Calculated properties

| Crystal | Symmetry | System | Method | Work of adhesion to Cu(111) by a learned potential, on a structure that it relaxed and DFT didn't [J/m²] | Wetting ratio with Cu(111) by a learned potential, on a structure that it relaxed and DFT didn't | Energy of the interface with Cu(111) by a learned potential, on a structure that it relaxed and DFT didn't [J/m²] |
|---|---|---|---|---|---|---|
| hafnium tantalum niobium carbide HfTaNbC3 | C2/m | partner: Cu(111), face: (1 0 -1) | a learned potential, on a structure that it relaxed and DFT didn't | 2.44 | 0.68 | 1.42 |